Computed values

compound & space group & case & functional & magnetization M [Bohr magnetons per atom] \\
\hline
potassium nickel zinc fluoride (K4Ni3ZnF12) & No. 229 & - & PBE+U & 0.10 \\
bismuth vanadium telluride (BiVTe4) & No. 31 & same cell size and shape as BiTaTe4 & PBE+D3(BJ) & 0.16 \\